Computed values

compound & space group & system & theory & hydrolysis energy (forming H$_2$Se) [eV per H₂O] \\
\hline
orthorhombic AlCdAsSe & Pca2$_1$, #29 & anion: Se & HSE06+D3 & -0.52 \\